r²SCAN+rVV10 shifted to the HSE06 gap run on C₂₁H₁₄F₂O₂ (P-1) finished: direct-transition absorption onset at α = 1 × 10⁴ cm⁻¹ = 3.15 eV, calculated E_onset − Eg = 0.06 eV, direct-transition absorption onset at α = 10 × 10⁴ cm⁻¹ = 3.18 eV, linear absorption coefficient (direct transitions, 589 nm) = 0.00 per μm, η_max of an ideal 0.5 μm thick solar cell (direct transitions only) = 3.0 %
r²SCAN shifted to the HSE06 gap run on Li2CaPbF8 (I-4) finished: direct-transition absorption onset at α = 1 × 10⁴ cm⁻¹ = 5.30 eV, calculated E_onset − Eg = 0.14 eV, direct-transition absorption onset at α = 10 × 10⁴ cm⁻¹ = 5.51 eV, linear absorption coefficient (direct transitions, 589 nm) = 0.00 per μm, η_max of an ideal 0.5 μm thick solar cell (direct transitions only) = 0.0 %
r²SCAN shifted to the HSE06 gap run on KLiMgS2 (C2/m) finished: direct-transition absorption onset at α = 1 × 10⁴ cm⁻¹ = 4.12 eV, calculated E_onset − Eg = 0.07 eV, direct-transition absorption onset at α = 10 × 10⁴ cm⁻¹ = 5.04 eV, linear absorption coefficient (direct transitions, 589 nm) = 0.00 per μm, η_max of an ideal 0.5 μm thick solar cell (direct transitions only) = 0.0 %
r²SCAN+rVV10 shifted to the HSE06 gap run on Cl₂H₃Rb₅ (C2/m) finished: direct-transition absorption onset at α = 1 × 10⁴ cm⁻¹ = 4.44 eV, calculated E_onset − Eg = 0.28 eV, direct-transition absorption onset at α = 10 × 10⁴ cm⁻¹ = 5.05 eV, linear absorption coefficient (direct transitions, 589 nm) = 0.00 per μm, η_max of an ideal 0.5 μm thick solar cell (direct transitions only) = 0.0 %
r²SCAN shifted to the HSE06 gap run on INaNiO₆ (P312) finished: direct-transition absorption onset at α = 1 × 10⁴ cm⁻¹ = 3.38 eV, calculated E_onset − Eg = 0.18 eV, direct-transition absorption onset at α = 10 × 10⁴ cm⁻¹ = 3.46 eV, linear absorption coefficient (direct transitions, 589 nm) = 0.00 per μm, η_max of an ideal 0.5 μm thick solar cell (direct transitions only) = 1.7 %
r²SCAN+rVV10 shifted to the HSE06 gap run on I₄SrYb (P2/m) finished: direct-transition absorption onset at α = 1 × 10⁴ cm⁻¹ = 3.10 eV, calculated E_onset − Eg = 0.04 eV, direct-transition absorption onset at α = 10 × 10⁴ cm⁻¹ = 7.00 eV, linear absorption coefficient (direct transitions, 589 nm) = 0.00 per μm, η_max of an ideal 0.5 μm thick solar cell (direct transitions only) = 3.5 %
r²SCAN shifted to the HSE06 gap+SOC run on sodium monouranate (Pccn) finished: direct-transition absorption onset at α = 1 × 10⁴ cm⁻¹ = 3.78 eV, calculated E_onset − Eg = 0.24 eV, direct-transition absorption onset at α = 10 × 10⁴ cm⁻¹ = 4.59 eV, linear absorption coefficient (direct transitions, 589 nm) = 0.00 per μm, η_max of an ideal 0.5 μm thick solar cell (direct transitions only) = 0.5 %
r²SCAN shifted to the HSE06 gap run on Hg₂Zn₂O₂(SO₄)₂·H₂O (Pbcm) finished: direct-transition absorption onset at α = 1 × 10⁴ cm⁻¹ = 4.72 eV, calculated E_onset − Eg = 0.74 eV, direct-transition absorption onset at α = 10 × 10⁴ cm⁻¹ = 5.84 eV, linear absorption coefficient (direct transitions, 589 nm) = 0.00 per μm, η_max of an ideal 0.5 μm thick solar cell (direct transitions only) = 0.0 %
r²SCAN shifted to the HSE06 gap run on CdO₆TeTi (P-31c) finished: direct-transition absorption onset at α = 1 × 10⁴ cm⁻¹ = 4.49 eV, calculated E_onset − Eg = 0.53 eV, direct-transition absorption onset at α = 10 × 10⁴ cm⁻¹ = 4.97 eV, linear absorption coefficient (direct transitions, 589 nm) = 0.00 per μm, η_max of an ideal 0.5 μm thick solar cell (direct transitions only) = 0.0 %
r²SCAN shifted to the HSE06 gap+SOC run on CsI₈In₂Rb (R-3) finished: direct-transition absorption onset at α = 1 × 10⁴ cm⁻¹ = 3.22 eV, calculated E_onset − Eg = 0.04 eV, direct-transition absorption onset at α = 10 × 10⁴ cm⁻¹ = 3.61 eV, linear absorption coefficient (direct transitions, 589 nm) = 0.00 per μm, η_max of an ideal 0.5 μm thick solar cell (direct transitions only) = 2.7 %
r²SCAN shifted to the HSE06 gap run on Ca2Al2SnSi6O18(OH)2·2H2O (P21/c) finished: direct-transition absorption onset at α = 1 × 10⁴ cm⁻¹ = 7.12 eV, calculated E_onset − Eg = 0.70 eV, direct-transition absorption onset at α = 10 × 10⁴ cm⁻¹ = 7.85 eV, linear absorption coefficient (direct transitions, 589 nm) = 0.00 per μm, η_max of an ideal 0.5 μm thick solar cell (direct transitions only) = 0.0 %
r²SCAN shifted to the HSE06 gap run on NpO₈Se₂Sr (P-1) finished: direct-transition absorption onset at α = 1 × 10⁴ cm⁻¹ = 3.64 eV, calculated E_onset − Eg = 0.48 eV, direct-transition absorption onset at α = 10 × 10⁴ cm⁻¹ = 4.18 eV, linear absorption coefficient (direct transitions, 589 nm) = 0.00 per μm, η_max of an ideal 0.5 μm thick solar cell (direct transitions only) = 0.8 %
r²SCAN+rVV10 shifted to the HSE06 gap run on CsNpBr4 (Cmcm) finished: direct-transition absorption onset at α = 1 × 10⁴ cm⁻¹ = 4.50 eV, calculated E_onset − Eg = 0.75 eV, direct-transition absorption onset at α = 10 × 10⁴ cm⁻¹ = 4.66 eV, linear absorption coefficient (direct transitions, 589 nm) = 0.00 per μm, η_max of an ideal 0.5 μm thick solar cell (direct transitions only) = 0.1 %
r²SCAN+rVV10 shifted to the HSE06 gap run on Na2(OH)F (P21/m) finished: direct-transition absorption onset at α = 1 × 10⁴ cm⁻¹ = 5.72 eV, calculated E_onset − Eg = 0.09 eV, direct-transition absorption onset at α = 10 × 10⁴ cm⁻¹ = 8.16 eV, linear absorption coefficient (direct transitions, 589 nm) = 0.00 per μm, η_max of an ideal 0.5 μm thick solar cell (direct transitions only) = 0.0 %
r²SCAN shifted to the HSE06 gap run on F₇NaNp₂ (C2/m) finished: direct-transition absorption onset at α = 1 × 10⁴ cm⁻¹ = 3.36 eV, calculated E_onset − Eg = 0.00 eV, direct-transition absorption onset at α = 10 × 10⁴ cm⁻¹ = 4.94 eV, linear absorption coefficient (direct transitions, 589 nm) = 0.00 per μm, η_max of an ideal 0.5 μm thick solar cell (direct transitions only) = 1.7 %
r²SCAN+rVV10 shifted to the HSE06 gap run on C₁₀H₁₇ON (P1) finished: direct-transition absorption onset at α = 1 × 10⁴ cm⁻¹ = 7.01 eV, calculated E_onset − Eg = 0.06 eV, direct-transition absorption onset at α = 10 × 10⁴ cm⁻¹ = 8.14 eV, linear absorption coefficient (direct transitions, 589 nm) = 0.00 per μm, η_max of an ideal 0.5 μm thick solar cell (direct transitions only) = 0.0 %
r²SCAN shifted to the HSE06 gap run on BaCuF₆Na (P312) finished: direct-transition absorption onset at α = 1 × 10⁴ cm⁻¹ = 4.28 eV, calculated E_onset − Eg = 0.01 eV, direct-transition absorption onset at α = 10 × 10⁴ cm⁻¹ = 4.36 eV, linear absorption coefficient (direct transitions, 589 nm) = 0.00 per μm, η_max of an ideal 0.5 μm thick solar cell (direct transitions only) = 0.0 %
r²SCAN shifted to the HSE06 gap run on CdK₂O₆P₂ (C2/m) finished: direct-transition absorption onset at α = 1 × 10⁴ cm⁻¹ = 5.56 eV, calculated E_onset − Eg = 0.36 eV, direct-transition absorption onset at α = 10 × 10⁴ cm⁻¹ = 6.02 eV, linear absorption coefficient (direct transitions, 589 nm) = 0.00 per μm, η_max of an ideal 0.5 μm thick solar cell (direct transitions only) = 0.0 %
r²SCAN shifted to the HSE06 gap run on F₈Fr₂Mg₃ (C2/m) finished: direct-transition absorption onset at α = 1 × 10⁴ cm⁻¹ = 7.53 eV, calculated E_onset − Eg = 0.21 eV, direct-transition absorption onset at α = 10 × 10⁴ cm⁻¹ = 9.27 eV, linear absorption coefficient (direct transitions, 589 nm) = 0.00 per μm, η_max of an ideal 0.5 μm thick solar cell (direct transitions only) = 0.0 %
r²SCAN+rVV10 shifted to the HSE06 gap run on AuBrI₂Rb₄ (P2/m) finished: direct-transition absorption onset at α = 1 × 10⁴ cm⁻¹ = 3.94 eV, calculated E_onset − Eg = 0.01 eV, direct-transition absorption onset at α = 10 × 10⁴ cm⁻¹ = 4.12 eV, linear absorption coefficient (direct transitions, 589 nm) = 0.00 per μm, η_max of an ideal 0.5 μm thick solar cell (direct transitions only) = 0.1 %
r²SCAN+U shifted to the HSE06 gap run on Ca2MnTaO6 (P-1) finished: direct-transition absorption onset at α = 1 × 10⁴ cm⁻¹ = 3.19 eV, calculated E_onset − Eg = 0.25 eV, direct-transition absorption onset at α = 10 × 10⁴ cm⁻¹ = 4.45 eV, linear absorption coefficient (direct transitions, 589 nm) = 0.00 per μm, η_max of an ideal 0.5 μm thick solar cell (direct transitions only) = 2.6 %
r²SCAN shifted to the HSE06 gap run on H₈MnRb₃ (P6₃mc) finished: direct-transition absorption onset at α = 1 × 10⁴ cm⁻¹ = 3.86 eV, calculated E_onset − Eg = 0.37 eV, direct-transition absorption onset at α = 10 × 10⁴ cm⁻¹ = 4.93 eV, linear absorption coefficient (direct transitions, 589 nm) = 0.00 per μm, η_max of an ideal 0.5 μm thick solar cell (direct transitions only) = 0.3 %
r²SCAN shifted to the HSE06 gap run on Ba₂CuO₆W (I4/mmm) finished: direct-transition absorption onset at α = 1 × 10⁴ cm⁻¹ = 3.81 eV, calculated E_onset − Eg = 0.11 eV, direct-transition absorption onset at α = 10 × 10⁴ cm⁻¹ = 4.19 eV, linear absorption coefficient (direct transitions, 589 nm) = 0.00 per μm, η_max of an ideal 0.5 μm thick solar cell (direct transitions only) = 0.2 %
r²SCAN+rVV10 shifted to the HSE06 gap run on HoK₃Se₆Y₂ (C2/m) (remark: 4f levels left out) finished: direct-transition absorption onset at α = 1 × 10⁴ cm⁻¹ = 3.60 eV, calculated E_onset − Eg = 0.85 eV, direct-transition absorption onset at α = 10 × 10⁴ cm⁻¹ = 3.68 eV, linear absorption coefficient (direct transitions, 589 nm) = 0.00 per μm, η_max of an ideal 0.5 μm thick solar cell (direct transitions only) = 0.7 %
r²SCAN+rVV10 shifted to the HSE06 gap run on Br₃K₄O₂ (C2/c) finished: direct-transition absorption onset at α = 1 × 10⁴ cm⁻¹ = 4.62 eV, calculated E_onset − Eg = 1.81 eV, direct-transition absorption onset at α = 10 × 10⁴ cm⁻¹ = 7.22 eV, linear absorption coefficient (direct transitions, 589 nm) = 0.00 per μm, η_max of an ideal 0.5 μm thick solar cell (direct transitions only) = 0.3 %
r²SCAN shifted to the HSE06 gap+SOC run on Bi₂NaO₆Sb (R3) finished: direct-transition absorption onset at α = 1 × 10⁴ cm⁻¹ = 3.79 eV, calculated E_onset − Eg = 0.04 eV, direct-transition absorption onset at α = 10 × 10⁴ cm⁻¹ = 3.83 eV, linear absorption coefficient (direct transitions, 589 nm) = 0.00 per μm, η_max of an ideal 0.5 μm thick solar cell (direct transitions only) = 0.3 %
r²SCAN+rVV10 shifted to the HSE06 gap run on Br₅CsHg₂ (P2₁/m) finished: direct-transition absorption onset at α = 1 × 10⁴ cm⁻¹ = 3.09 eV, calculated E_onset − Eg = 0.15 eV, direct-transition absorption onset at α = 10 × 10⁴ cm⁻¹ = 3.72 eV, linear absorption coefficient (direct transitions, 589 nm) = 0.00 per μm, η_max of an ideal 0.5 μm thick solar cell (direct transitions only) = 3.4 %
r²SCAN shifted to the HSE06 gap run on F₈Pb₂Sn (C2/m) finished: direct-transition absorption onset at α = 1 × 10⁴ cm⁻¹ = 5.69 eV, calculated E_onset − Eg = 0.25 eV, direct-transition absorption onset at α = 10 × 10⁴ cm⁻¹ = 5.97 eV, linear absorption coefficient (direct transitions, 589 nm) = 0.00 per μm, η_max of an ideal 0.5 μm thick solar cell (direct transitions only) = 0.0 %
r²SCAN shifted to the HSE06 gap+SOC run on lead scandium antimonate (C2/c) finished: direct-transition absorption onset at α = 1 × 10⁴ cm⁻¹ = 3.63 eV, calculated E_onset − Eg = 0.06 eV, direct-transition absorption onset at α = 10 × 10⁴ cm⁻¹ = 4.22 eV, linear absorption coefficient (direct transitions, 589 nm) = 0.00 per μm, η_max of an ideal 0.5 μm thick solar cell (direct transitions only) = 0.8 %
r²SCAN+rVV10 shifted to the HSE06 gap run on S₄SiTlY (P2₁/m) finished: direct-transition absorption onset at α = 1 × 10⁴ cm⁻¹ = 3.80 eV, calculated E_onset − Eg = 0.41 eV, direct-transition absorption onset at α = 10 × 10⁴ cm⁻¹ = 4.30 eV, linear absorption coefficient (direct transitions, 589 nm) = 0.00 per μm, η_max of an ideal 0.5 μm thick solar cell (direct transitions only) = 0.5 %
r²SCAN shifted to the HSE06 gap run on F₉Ga₂Tl (P321) finished: direct-transition absorption onset at α = 1 × 10⁴ cm⁻¹ = 5.47 eV, calculated E_onset − Eg = 0.15 eV, direct-transition absorption onset at α = 10 × 10⁴ cm⁻¹ = 5.89 eV, linear absorption coefficient (direct transitions, 589 nm) = 0.00 per μm, η_max of an ideal 0.5 μm thick solar cell (direct transitions only) = 0.0 %
r²SCAN shifted to the HSE06 gap run on BeH₄LiRb (P2₁/m) finished: direct-transition absorption onset at α = 1 × 10⁴ cm⁻¹ = 6.08 eV, calculated E_onset − Eg = 0.07 eV, direct-transition absorption onset at α = 10 × 10⁴ cm⁻¹ = 6.27 eV, linear absorption coefficient (direct transitions, 589 nm) = 0.00 per μm, η_max of an ideal 0.5 μm thick solar cell (direct transitions only) = 0.0 %